Calculated properties

Within DFT-PBE, L12 MnNi$_{3}$ (111) [Pm$\bar{3}$m] (film thickness 4.1 Å) is found to have a surface energy γ of 1.96 J/m².

Within DFT-r2SCAN, MgGa$_{3}$ [P6$_{3}$/mmc] (remark: doubtful) is found to have a density of electronic states g(E) within roughly 0.4 eV on either side of the Fermi level of 0.386 states/eV per atom.

ordered Zr$_{0.5}$Ti$_{0.5}$SiO$_{4}$ [Pm] was studied in PET-OMat-S (machine-learned potential), where its atomic volume equals 19.9 Å³/atom.

wurtzite indium(III) arsenide (10$\bar{1}$0) [P6$_{3}$mc] (film thickness 7.4 Å) was studied in DFT-r2SCAN, where its valence band maximum below the vacuum level equals 5.14 eV. As measured, InAs (F-43m) has an ionisation energy of 5.3 eV (photoemission threshold).